DFT results

[r²SCAN] CaAcReO6 (P312): per-atom electron population of the occupied Ac(6d) states = 0.9, centroid of the occupied Ac 6d PDOS (E_VBM = 0) = -2.58 eV, per-atom electron population of the occupied Ac(5f) states = 0.4, centroid of the occupied Ac 5f PDOS (E_VBM = 0) = -1.89 eV, per-atom electron population of the occupied Re(5d) states = 3.8, centroid of the occupied Re 5d PDOS (E_VBM = 0) = -4.65 eV
[r2SCAN+rVV10] monoclinic TbKGeS4 (P2_1, No. 4): per-atom electron population of the occupied S(3p) states = 4.7, centroid of the occupied S 3p PDOS (E_VBM = 0) = -1.81 eV
[r2SCAN+rVV10] orthorhombic Bi3Sn2La (Pmc2_1, No. 26): per-atom electron population of the occupied Sn(5p) states = 2.3, per-atom electron population of the occupied Bi(6s) states = 1.7, centroid of the occupied Bi 6s PDOS (EF = 0) = -10.83 eV, per-atom electron population of the occupied Bi(6p) states = 3.3, centroid of the occupied Bi 6p PDOS (EF = 0) = -2.33 eV
[r2SCAN+U] monoclinic Co2CeBa2O6 (C2/m, No. 12): per-atom electron population of the occupied Co(3d) states = 7.2, centroid of the occupied Co 3d PDOS (E_VBM = 0) = -3.24 eV, per-atom electron population of the occupied O(2p) states = 5.1, centroid of the occupied O 2p PDOS (E_VBM = 0) = -2.62 eV
[r²SCAN] orthorhombic UPm2O6 (Immm, No. 71): per-atom electron population of the occupied O(2p) states = 4.7, centroid of the occupied O 2p PDOS (E_VBM = 0) = -2.00 eV
[r²SCAN] tetragonal ordered Ni3Sn0.75Ge0.25 (P4/mmm, No. 123): per-atom electron population of the occupied Ge(4s) states = 1.5, centroid of the occupied Ge 4s PDOS (EF = 0) = -9.75 eV, per-atom electron population of the occupied Ge(4p) states = 3.0, centroid of the occupied Ge 4p PDOS (EF = 0) = -4.89 eV
[r²SCAN] orthorhombic In3PtY2 (Pmm2, No. 25): per-atom electron population of the occupied In(5p) states = 2.3, centroid of the occupied In 5p PDOS (EF = 0) = -2.87 eV
[r2SCAN+rVV10] orthorhombic GeOF2 (Pnna, No. 52): per-atom electron population of the occupied F(2p) states = 5.5, centroid of the occupied F 2p PDOS (E_VBM = 0) = -2.45 eV
[r²SCAN] Sr5In5Sn (P-6m2): per-atom electron population of the occupied Sn(5p) states = 4.1, centroid of the occupied Sn 5p PDOS (EF = 0) = -1.18 eV
[r²SCAN] Pu2N2F (C2/m): per-atom electron population of the occupied F(2p) states = 5.5, centroid of the occupied F 2p PDOS (E_VBM = 0) = -6.93 eV
[r²SCAN] tetragonal Al3RhTi12 (P4/mmm, No. 123): per-atom electron population of the occupied Ti(3d) states = 2.9, centroid of the occupied Ti 3d PDOS (EF = 0) = -1.29 eV, per-atom electron population of the occupied Rh(4d) states = 8.3, centroid of the occupied Rh 4d PDOS (EF = 0) = -2.76 eV, per-atom electron population of the occupied Al(3p) states = 2.7, centroid of the occupied Al 3p PDOS (EF = 0) = -2.43 eV
[r²SCAN] orthorhombic Nb2Ba2O7 (Cmc2_1, No. 36): per-atom electron population of the occupied Ba(5p) states = 5.9, centroid of the occupied Ba 5p PDOS (E_VBM = 0) = -10.11 eV, per-atom electron population of the occupied Nb(4d) states = 2.6, centroid of the occupied Nb 4d PDOS (E_VBM = 0) = -3.33 eV, per-atom electron population of the occupied O(2p) states = 5.0, centroid of the occupied O 2p PDOS (E_VBM = 0) = -2.00 eV